First-principles data

Formula & Space group & System & Theory & ΔE_f [eV atom⁻¹] & observed \\
\hline
AgScS₂ & P1, no. 1 & no spin & r2SCAN meta-GGA & -1.42 & - \\
Ar₂NaSbF₆ & Fm3̄m, no. 225 & - & r2SCAN meta-GGA & -2.15 & - \\
Co₂Nb₄O₁₃ & P1̄, no. 2 & - & r2SCAN+U & -2.48 & - \\
monocalcium aluminate & Fd3̄m, no. 227 & - & r2SCAN meta-GGA & -3.18 & CaAl2O4 (orthorhombic): formation enthalpy -2326 kJ/mol \\
V5Sn3Sb & P63/mcm & - & DFT (PBEsol) & 0.12 & - \\
InBr3 & C2/m & - & r2SCAN+rVV10 & -1.01 & formation enthalpy -428.9 kJ/mol (298.15 K) \\
TcCoNi & Pnma, no. 62 & - & DFT (PBEsol) & -0.05 & - \\
Lu₂CdO₄ & Fd3̄m, no. 227 & - & HSE06 hybrid DFT & -2.89 & - \\
Lu₂Fe₃Co & R3̄m, no. 166 & - & DFT (PBE) & -0.21 & - \\
Gd₂OCl₄ & P2₁/m, no. 11 & - & r2SCAN meta-GGA & -2.89 & - \\
YCu3Se3 & R-3 & - & r2SCAN meta-GGA & -0.87 & - \\
CsTaB₂O₆ & Cc, no. 9 & - & r2SCAN+rVV10 & -2.82 & - \\